Simulation summary

Task: estimate the r²SCAN result for Na2GeB3 [R-3m].
Answer: mass per unit volume 2.78 g/cm^3, E_hull (compound itself excluded from the hull) 49 meV/atom and atomisation energy per atom 4.20 eV per atom

Task: estimate the r²SCAN result for CoPb3Pd2Y3 [P-62m, #189].
Answer: net spin moment 0.00 μB/atom

Task: estimate the r²SCAN result for ordered In0.5Al0.5Sb [I-42d, #122].
Answer: formation energy per atom -0.26 eV per atom

Q: What does r²SCAN+rVV10 give for BaPbRa [Pnma, #62]?
A: The B0 is 21 GPa.